| Crystal | Symmetry | Case | Functional | Remark | Result |
|---|---|---|---|---|---|
| Pd5NiCo6Fe4 | #2 | - | HISS | - | calculated band gap 0.0 eV |
| Ag4Y4SeS3Te4 | #6 | - | DFT-PBEsol | - | longitudinal speed of sound in a polycrystal 3.822 km/s; transverse speed of sound in a polycrystal 1.748 km/s; elastic Debye temperature 200.5 K |
| rock salt USb | - | U_Sb^{0} defect, Sb-rich limit, 32-atom supercell | DFT-r2SCAN | doubtful: it includes the strain energy of another functional's geometry | defect formation energy 5.0 eV |
| V5Au | Cmmm | - | TM | - | density of states within about 0.4 eV of the Fermi level 1.017 states/eV per atom |
| TiAl2PbO6 | #15 | - | DFT-HSE06 | - | lattice constant a 8.715 Å; lattice constant b 11.09 Å; lattice constant c 6.132 Å; density 5.012 g/cm³; mean distance to the nearest neighbour 1.879 Å; β of the conventional cell 115.1 ° |
| NiRu2Sc3 | #123 | (110) facet, 6.7 Å slab | WC | - | work function 3.8 eV |
| Os2RuP12 | #2 | - | PET-OMAD-S (machine-learned potential) | - | volume 15 Å³/atom |
| W2Mo5 | I4/mmm | neutral W-on-Mo antisite (next to 8 W), 35-atom cell, W-rich | DFT-PBEsol | - | defect formation energy 0.0 eV |
| HfCa6Se8 | #225 | - | DFT-PBEsol | - | bulk modulus 46 GPa |
| NiIrGe2 | #26 | - | DFT-HSE06 | - | density of states within about 0.4 eV of the Fermi level 0.219 states/eV per atom |
| HPbOI | Pnma | - | DFT-PBEsol | - | calculated smallest direct gap 2.892 eV |
| LuScMn3FeC4 | C2 | - | DFT-r2SCAN | - | density of states within about 0.4 eV of the Fermi level 0.547 states/eV per atom; energy of mixing from LuScMn4C4 and LuScFe4C4 in the F222 structure -7.332 meV/atom |
| PdZrSi | #157 | Ga_Si defect (next to 6 Pd and 3 Zr), 1-in-9 replacement | DFT-r2SCAN | - | lattice constant a 6.638 Å; lattice constant c 3.905 Å; mean distance from the doped site to its 9 nearest neighbours 2.668 Å; change in volume per atom 0.496 % |
| Ru4Fe2Ti3Si3 | #44 | - | DFT-PBEsol | - | bulk modulus 259 GPa |
| Pd4Hf3 | #148 | Hf_Pd^{0} defect (14-fold site), Hf-rich limit, 28-atom supercell | SevenNet-l3i5 (machine-learned potential) | - | defect formation energy 0.4 eV |
| In3Au3Ba | #59 | - | DFT-HSE06 | - | volume 24 Å³/atom |
| AlIn6As4Sb3 | #160 | Vac_As^{0} defect (site 1 of 4), 42 atoms/cell | DFT-r2SCAN | - | mean outward shift of the defect site's first shell of neighbours -0.378 Å; largest shift of a host atom 1.076 Å |
| HfZr12Al3 | P4/mmm | neutral Zr vacancy (site 5 of 5), 32-atom cell, from the pure elements | DFT-HSE06 | doubtful: it includes the strain energy of another functional's geometry | defect formation energy 2.4 eV |
| MoNbSeTe3 | #156 | - | DFT-r2SCAN | - | density of states within about 0.4 eV of the Fermi level 0.329 states/eV per atom; spin polarisation near the Fermi level -21.04 %; largest spin moment on one atom 0.574 μB |
| CuZr8 | #139 | - | DFT-HSE06 | - | calculated band gap 0.0 eV |
| CaGe3 | - | (101) film, about 13 Å thick, with Sn for the outermost Ge | DFT-HSE06 | - | work function 4.0 eV |
| Zr3CP | Cmcm | - | PET-OMAD-S (machine-learned potential) | - | energy of formation -1.2 eV/atom |
| InRbP | #12 | - | MACE-MPA-0 (machine-learned potential) | - | shear modulus (Hill average) 10.02 GPa; Young's modulus (Hill average) 26.39 GPa; Poisson's ratio (Hill average) 0.317; longitudinal speed of sound in a polycrystal 2.972 km/s; transverse speed of sound in a polycrystal 1.540 km/s; elastic Debye temperature 164.6 K |
| CuSc3Mg3Ge2 | #189 | (10-10) facet, 18.1 Å slab | vdW-DF-cx | - | density of states within about 0.2 eV of the Fermi level 0.470 states/eV per atom |
| Si5C | #36 | F_i^{0} defect, 60 atoms/cell | BEEF-vdW | - | density of states within about 0.4 eV of the Fermi level 0.094 states/eV per atom |
| Ga3NiSr | #107 | - | MS0 | - | density of states within about 0.4 eV of the Fermi level 0.486 states/eV per atom |
| NiRhScY | #216 | Rh_Y^{0} defect, 32 atoms/cell | DFT-r2SCAN | - | density of states within about 0.4 eV of the Fermi level 0.614 states/eV per atom |
| SnIn2CuAu2 | #115 | Al_In defect (4-fold site), 1-in-8 replacement | BEEF-vdW | doubtful: it includes the strain energy of another functional's geometry | substitution energy -0.4 eV |
| half-Heusler TiRhSb | F-43m | (110) surface, 4.3 Å film | DFT-r2SCAN | - | surface energy 1.6 J/m2 |
| HfTi3CN3 | #38 | Zr_Ti defect (next to 1 C and 5 N), Zr doping level: 8.33% | DFT (LDA) | - | density of states within about 0.4 eV of the Fermi level 0.360 states/eV per atom |
| Co4Ir6RuMo | #2 | - | vdW-DF-cx | - | density of states within about 0.4 eV of the Fermi level 1.174 states/eV per atom; spin polarisation near the Fermi level -7.27 %; largest spin moment on one atom 0.706 μB |
| SrRuGe3 | I4mm | (100) surface, 13.3 Å film | DFT-HSE06 | - | work function 3.8 eV |